First-principles data

otherwise H-covered GaN(0001), reaction N2H4(g) + Cl* → N2H3* + HCl(g) (exchange with a surface group; the molecule's H atom bonds to the surface group's Cl atom, and the rest of the molecule stays on the surface) at a surface Ga atom, H on three top atoms in four, a neighbouring Ga bears H, 1.05 nm² cell / r2SCAN+rVV10 (remark: the saddle covers only part of the step) / d(H–Cl) at the TS (bond formed) 3.60 Å / TS bond length of the N–H bond that is cleaved 1.02 Å / TS bond length of the Ga–Cl bond that is cleaved 2.28 Å / lower-bound estimate of the transition structure's imaginary frequency 39 cm⁻¹
(101) surface of α-cristobalite SiO2 with 4.9 Q³ silanols per nm², reaction O-AsCl2* + H2O → O-AsCl(OH)* + HCl (co-reactant's ligand exchange; following O-H* + AsCl3 → O-AsCl2* + HCl; the grafted As is bonded to one O of the surface), 1.63 nm² cell / r2SCAN+rVV10 / TS bond length of the new H-Cl bond 1.81 Å / TS bond length of the new As-O bond 1.96 Å / TS bond length of the scissile O-H bond 1.06 Å / TS bond length of the scissile As-Cl bond 3.05 Å
hydroxylated α-Al2O3(0001), with 15.3 bridging OH per nm², reaction O-H* + (O)2MoCl3* → (O)3MoCl2* + HCl (later ligand exchange; following O-H* + MoCl5 → O-MoCl4* + HCl and then O-H* + O-MoCl4* → (O)2MoCl3* + HCl; the grafted Mo is bonded to two O and one OH of the surface), 1.37 nm² cell / r2SCAN+rVV10 / d(H–Cl) at the TS (bond formed) 1.72 Å / TS bond length of the O–H bond that is cleaved 1.10 Å / TS bond length of the Mo–Cl bond that is cleaved 3.38 Å / lower-bound estimate of the transition structure's imaginary frequency 45 cm⁻¹